First-principles data

orthorhombic Y3Ag3Ga8 (space group No. 71), r2SCAN structure, axes a < b < c by r2SCAN + Boltzmann transport with a constant mean free path (remark: this method missed its lab check) => ordinary RH (B ∥ a, B → 0, 295 K) -20.2 ×10⁻¹⁰ m³/C, weak-field ordinary Hall coefficient at 295 K with the magnetic field along the b axis -10.1 ×10⁻¹⁰ m³/C, low-field ordinary Hall coefficient RH at 295 K for B ∥ c -9.13 ×10⁻¹⁰ m³/C, low-field ordinary Hall constant at 295 K, averaged over field directions (positive if hole-like) -13.1 ×10⁻¹⁰ m³/C
a-Ta2O5 slab with 4.7 surface OH per nm², reaction MoCl5 → MoCl4* + Cl* at a full inhibitor layer of (dimethylamino)trimethylsilane (bound by SiMe3(NMe2) + H* → SiC3H9* + C2H7N; 3.9 per nm²), 1.27 nm² cell by optB88-vdW//r2SCAN+rVV10 (remark: not checked against measurements; from a constrained structure, not a true saddle; includes a rearrangement of the surface; one patch of a glass that a learned potential made; the slab has a lower form) => transition-state energy referenced to the reactants at infinite separation 2.58 eV, activation barrier relative to the adsorbed state 3.29 eV
pristine C54-TiSi2(001), reaction [C4H10O3P]H* + Hf(NMe2)4 → [C4H10O3P]Hf(NMe2)3* + HNMe2 (Hf(NMe2)4 = tetrakis(dimethylamido)hafnium) at a full inhibitor layer of butylphosphonic acid (bound by BuPO3H2 → PC4H10O3* + H*; 3.8 per nm²), 1.57 nm² cell by rev-vdW-DF2//r2SCAN+rVV10 (remark: not checked against measurements; other bonds change too; the slab has a lower form; the top may be a constrained point on the way into the layer) => transition-state energy referenced to the reactants at infinite separation -0.34 eV
reaction Ni(tmeda)* → Ni* + tmeda* on Ni-terminated δ-Ni2Si(100) (axes b < a < c), tmeda: tetramethylethylenediamine by harmonic transition-state theory on optB88-vdW//rev-vdW-DF2 (remark: the same calculation in rev-vdW-DF2 missed its lab check on barriers) => log10 of the forward rate constant in s⁻¹ at 200 °C 4.8, log10 of the forward rate constant in s⁻¹ at 300 °C 6.3, log10 of the forward rate constant in s⁻¹ at 400 °C 7.4, log10 kb (s⁻¹ per site, unit coverages) at 300 °C 7.1
a-SiO2 slab with 4.1 surface OH per nm², reaction O-H* + AlMe2(OiPr) → O-AlMe2* + iPrOH (AlMe2(OiPr) = isopropoxodimethylaluminium) at a full inhibitor layer of acetic acid (bound by AcOH + OH* → C2H3O2* + H2O; 3.4 per nm²), less one molecule per cell,, 1.45 nm² cell by optB88-vdW//r2SCAN+rVV10 (remark: not checked against measurements; one patch of a glass that a learned potential made; the slab has a lower form) => transition-state energy referenced to the reactants at infinite separation -1.17 eV, activation barrier relative to the adsorbed state 0.30 eV, reaction energy with the products still adsorbed, referenced to the separated reactants -2.05 eV, reaction energy from the separated reactants to the separated products -0.83 eV
gas-phase reaction W(NEt2)5 → W(NHEt)(NEt2)4 + C2H4 by transition-state theory on ωB97M-V//PBE0-D3(BJ) (remark: not checked against measurements) => log10[k∞(200 °C)/s⁻¹] -16.8, log10[k∞(300 °C)/s⁻¹] -11.5, log10[k∞(400 °C)/s⁻¹] -7.7
CH3C(C)O/Ru(10-15) by rev-vdW-DF2 => shortest interfacial C–Ru bond, adsorbate C to surface Ru 2.00 Å, shortest interfacial O–Ru bond, adsorbate O to surface Ru 2.12 Å, maximum C-C bond length within the adsorbate 1.50 Å, C–H bond length in the adsorbate 1.10 Å, C–O bond length in the adsorbate 1.35 Å
clean W(110) surface, (cyclopentadienyl)tris(dimethylamido)hafnium adsorbed on a full inhibitor layer of 2,2,6,6-tetramethyl-3,5-heptanedione (enol) (bound by Hthd → C11H19O2* + ½ H2; 1.3 per nm²), 1.48 nm² cell, gas at 10 Pa by transition-state theory on rev-vdW-DF2//r2SCAN+rVV10 (remark: not checked against measurements; with estimated vibrations) => log10 of the equilibrium fractional coverage by the intact molecule at 250 °C, ignoring reactions -10.3
O3 on clean Ta-terminated θ-TaN(0001), coverage 1.12 per nm², reacted: split into 3 × O (on Ta), 2 O-O bonds opened by r2SCAN+rVV10 (remark: the surface is metastable, as it has a lower form) => net atomic (Bader) charge on the original adsorbate atoms -3.69 e, adsorbate-induced work function change -0.09 eV
a free-standing (111) film of 5 cation layers cut from cubic (Fm-3m) ZrO2, with 2 H2O taken up on each face per 45 Å² cell by r2SCAN on r2SCAN+rVV10 geometries (remark: not checked against measurements; the film left that phase as it relaxed, and what it became depends on the search) => surface excess energy per unit area relative to the parent crystal and gaseous H2O at 0 K, averaged over both sides -0.040 J m-2, energy with respect to the bulk monoclinic (P21/c) phase and isolated H2O at 0 K 156.6 meV per cation
RhO(CH2CHCHCH2)/Rh(111) by optB88-vdW//rev-vdW-DF2 (remark: the same calculation in rev-vdW-DF2 missed its lab check) => formation energy w.r.t. Rh(s) + CH4(g) + H2O(g) + H2(g) 4.13 eV
In-Zn-O in the amorphous phase (In:Zn at. ratio 1:2), Zn atom (bonded to 4 O; 3.46 Å from the defect) at an O vacancy (charge +2; the missing O was bonded to 4 In; nearest metals In at 2.1 Å, In at 2.2 Å, In at 2.4 Å, In at 2.8 Å and Zn at 3.0 Å) by LAK on r2SCAN geometries (remark: such values missed their lab check; a learned potential made the glass; includes a lasting rearrangement of the glass; the sign means little, as η is near 1) => ⁶⁷Zn NQCC (C_Q) 19.0 MHz
single gas-phase pair of neutral O and Xe atoms, lowest electronic state found, spin-unrestricted by scalar-relativistic LDA (remark: unlike r2SCAN's) => net unpaired electron count at an internuclear distance of 2.2 Å 0.00
reaction Rh(Me-amd)(CO)* → Rh(CO)* + Me-amd* on Si-terminated MnP-type RhSi(011) (axes b < a < c), Me-amd: N,N'-dimethylacetamidinate by r2SCAN+rVV10//rev-vdW-DF2 (remark: the same calculation in rev-vdW-DF2 missed its lab check) => energy barrier for the surface reaction from the adsorbed initial state 0.42 eV
a free-standing (001) film of 6 cation layers cut from polar orthorhombic (Pca21) HfO2, polar axis c, with 1 HF taken up on each face per 26 Å² cell, faces named by its polarization as cut by PBEsol on r2SCAN+rVV10 geometries (remark: not checked against measurements; the film left that phase as it relaxed, and what it became depends on the search; sensitive to the arrangement of H) => vacuum level step across the film (positive-polarization side minus negative-polarization side) 1.05 eV
Co substituting for Al at the (112)[1-10] symmetric tilt grain boundary in θ-CuAl2, one solute atom per 0.83 nm² by r2SCAN meta-GGA (remark: not checked against measurements; a lower, rearranged form isn't counted; the fracture surfaces are metastable) => Rice-Wang change in cleavage work per impurity atom (negative when embrittling), impurity left in place on cleavage 0.83 eV, change in the Griffith work of interfacial separation due to the solute (solute left at the site where cleavage finds it) 0.16 J m-2, free-surface segregation energy ΔE_seg^FS in CuAl2, relative to the solute on a substitutional bulk site, with the solute where cleavage leaves it (negative = segregation favored) -0.25 eV
tetragonal titanium trialuminide (space group No. 139), (110) cleavage, D022 structure, cut between atomic planes 1.35 Å apart, with Al outermost on one side and Ti and Al on the other by RPBE on rescaled r2SCAN geometries (remark: not checked against measurements; may be of another magnetic state; may depend on the slab's thickness) => relaxed work of separation W_sep in the 1×1 surface cell (both surfaces combined) 2.94 J m-2
the gas-phase reaction AlH2Br → AlBr + H2 by CCSD(T)//PBE0-D3(BJ) (remark: the same calculation in ωB97M-V missed its lab check on main-group barriers) => enthalpy of activation at 298 K for a single step 307.1 kJ/mol
otherwise clean GaN(10-10), with one In atom in the nearest like top site that isn't bonded to the site, reaction H* + H* → H2(g) (recombinative desorption) at two bonded surface atoms (Ga-H and N-H), 1.32 nm² cell by r2SCAN+rVV10 => ZPE correction to Ea -0.16 eV, ZPE correction to the reaction energy, with separated products as the final state -0.24 eV
monolayer of BN atop a polar In2Te3 monolayer isostructural with α-In2Se3, √3×√3 on 1×1 cells, rotated by 30°, the polar layer strained to fit, the polar layer's dipole towards BN, which lies on its fourfold side by r2SCAN+rVV10 (remark: not checked against measurements) => valence band maximum relative to the vacuum above (at 0.29 of the way from Γ to M in the supercell's folded zone) -4.640 eV, layer 1 contribution to the VBM (layers counted from the bottom) 100 %, layer 2 contribution to the VBM (layers counted from the bottom) 0.00 %, conduction band minimum relative to the vacuum above (at M in the supercell's folded zone) -3.632 eV, fraction of the CBM state localized on layer 1 from the bottom 100 %, fraction of the CBM state localized on layer 2 from the bottom 0.00 %
an isolated pair of neutral O and Sr atoms, lowest electronic state found, head-on collision, by centre-of-mass energy by scalar-relativistic PBE0 (remark: not checked against measurements) => minimum internuclear distance at a collision energy of 1000 eV 0.4274 Å, minimum internuclear distance at a collision energy of 3000 eV 0.2773 Å
cubic gallium antimonide (space group No. 216), aluminum on a gallium site at a coherent twin boundary (CTB) on (111), a rotation twin, charge 0 by HSE06 on r2SCAN geometries (remark: not checked against measurements) => segregation energy at the site closest to the fault plane (negative = bound) -0.002 eV, segregation energy at the lowest-energy site near the fault (negative = bound) -0.008 eV
CH3OH adsorbed on Mo(110) precovered with 10.7 F per nm², 1.12 nm² cell by optB88-vdW//rev-vdW-DF2 (remark: the same calculation in rev-vdW-DF2 missed its lab check on clean surfaces; the layer rearranges into a lower form than its reference) => surface binding energy of the adsorbate, Eb (negative if bound) -1.09 eV, ΔΔE_ads vs. clean surface (positive = weaker binding) -0.22 eV
the gas-phase dissociative ionization e⁻ + InHI2 → InHI⁺ + I + 2 e⁻ by r2SCAN-D4//ωB97X-D3(BJ) (remark: not checked against measurements) => thermodynamic energy threshold E_thr at 0 K 9.91 eV